DFT results

We ran rev-vdW-DF2 on Fe_3/CH3–Si(111) (one CH3 on each top-layer Si atom) (lowest form found, unreacted with the surface) (remark: the same calculation in r2SCAN+rVV10 missed its lab check; an atom lies within the surface; the lowest form lies wholly beneath the top layer; the flat form isn't level) and found that its energy per atom relative to the bulk metal is 1.44 eV and its E_b = (E_slab + n E_atom − E_cluster/slab)/n is 3.59 eV.
We ran GGA-PBEsol on the Ni_n cluster (n = 3) on silylated α-cristobalite SiO2(101) (OSiMe3 coverage 2.4 nm⁻², OH coverage 2.4 nm⁻²) (lowest form found, unreacted with the surface) (remark: the same calculation in r2SCAN+rVV10 missed its lab check; an atom lies within the surface; rests on an intact structure that is metastable against reacting with the surface) and found that its energy per atom relative to the bulk metal is 2.56 eV and its E_b = (E_slab + n E_atom − E_cluster/slab)/n is 2.90 eV.